Calculated properties

At the r2SCAN + spin-orbit coupling + Boltzmann transport with a constant mean free path level, CaSb2 in P21/m (r2SCAN structure, axes b < a < c) (remark: not checked against measurements; without dispersion, so weakly bound layers or chains may lie too far apart) shows a transverse orbital magnetoresistance Δρ/ρ (averaged over three axes, with field times mean free path at 100 T nm) of 3.6 %, a transverse orbital magnetoresistance Δρ/ρ (averaged over three axes, with field times mean free path at 1000 T nm) of 91 %, a longitudinal orbital magnetoresistance Δρ/ρ (averaged over three axes, with field times mean free path at 100 T nm) of 1.4 % and a longitudinal orbital magnetoresistance Δρ/ρ (averaged over three axes, with field times mean free path at 1000 T nm) of 26 %.
At the scalar-relativistic CCSD(T) level, the O + Bi system (two neutral atoms in free space) (head-on impact, CM-frame energies, lowest electronic state obtained) (remark: not checked against measurements; lacks spin-orbit coupling, which matters here) shows a distance of closest approach (at 1 eV) of 1.536 Å, a distance of closest approach (at 3 eV) of 1.484 Å, a distance of closest approach (at 10 eV) of 1.367 Å, a distance of closest approach (at 30 eV) of 1.201 Å and a distance of closest approach (at 100 eV) of 0.964 Å.
According to ωB97X-D3(BJ), gaseous GaMe(OMe)2⁻ (doublet, anion of: dimethoxo(methyl)gallium) has a Hirshfeld charge on the Ga atom of 0.20 e, a Hirshfeld charge on the methyl ligand of -0.30 e, a Hirshfeld charge on each methoxo ligand of -0.46 e, a Hirshfeld spin population on the Ga atom of 0.69, a Hirshfeld spin population on the methyl ligand of 0.12 and a Hirshfeld spin population on each methoxo ligand of 0.1.
According to r²SCAN, tetragonal (P42/nmc) ZrO2 with Er on 6.25% of the cation sites and compensating vacancies on 1.56% of the O sites (clamped to the polar phase's (111) plane at -2% biaxial strain, in its own lowest orientation, one quasi-random Zr30Er2O63 cell) (remark: not checked against measurements; the tetragonal cell is distorted, and is tetragonal only on average) has a shortest edge of the pseudocubic cell of 5.094 Å, a middle edge of the pseudocubic cell of 5.104 Å and a longest edge of the pseudocubic cell of 5.227 Å.
At the r2SCAN+rVV10//rev-vdW-DF2 level, Ta(NH$_{3}$)Cl$_{5}$* → Ta(NH$_{2}$)Cl$_{5}$* + H* on the N-terminated ε-TaN(10$\bar{1}$1) surface (remark: this method puts whole depositions too far uphill) shows a reaction energy (each species adsorbed separately) of 0.38 eV.
According to ωB97M-V/SMD//B3LYP-D4, aqueous Si-O scission with H$_{3}$PO$_{4}$ as the etching species (Si(OH)$_{2}$F-OSiH$_{3}$ cluster for SiO$_{2}$) (extra explicit waters: 3, etchant: 1 M, mechanism: associative) (remark: this method missed its lab check; the change with temperature is unreliable) has a Gibbs energy barrier at 80 °C (largest rise from the reactants or any minimum reached first) of 82.3 kJ/mol, a log10 of the Eyring rate per bond in s⁻¹ (80 °C, 1 mol/L of etchant) of 0.7, a Gibbs energy barrier at 160 °C (largest rise from the reactants or any minimum reached first) of 99.8 kJ/mol and a log10 of the Eyring rate per bond in s⁻¹ (160 °C, 1 mol/L of etchant) of 0.9.
At the ωB97X-D3(BJ) level, gaseous AsCl2(NHtBu)⁻ (doublet, anion of: (tert-butylamino)dichloroarsine) shows a zero-point energy of 3.829 eV.
At the LAK ΔSCF on r2SCAN geometries level, an O atom (neighbours Zn at 1.99 Å (which has 5 O), Zn at 2.00 Å (4 O), Zn at 2.01 Å (4 O), In at 2.15 Å (5 O); 2.54 Å from the defect) at interstitial H (charge -1; as H on metal; nearest metals Zn at 1.6 Å, Zn at 1.8 Å, Zn at 2.3 Å, Zn at 3.1 Å and In at 3.3 Å) in amorphous ternary oxide containing indium and zinc in a mole ratio of 1 to 2 (remark: not checked against measurements; a learned potential made the glass; usually not the lowest form at this charge; includes a lasting rearrangement of the glass; without the cell's charged background, about 0.2 eV higher per unit of positive charge) shows a core-level O 1s binding-energy shift (relative to its element's mean in the defect-free film) of -0.47 eV.